Calculated properties

[HSE06] TaCo2 (Fd-3m), -4.5% uniaxial strain along [111]: net moment = 1.4 μB per atom
[WC] SrCaMg2Zn2Ge4 (C222) (remark: doubtful): density of states within about 0.2 eV of the Fermi level = 0.311 states/eV per atom